DFT results

cubic Hf2RuPd (Fm-3m, #225) by DFT (r2SCAN) => absorption cross section per particle volume (C_abs/V) for a small sphere immersed in water, 400 to 700 nm 19 μm²/μm³, absorption cross section per particle volume (C_abs/V) for a small sphere immersed in water, 700 to 1350 nm 5.3 μm²/μm³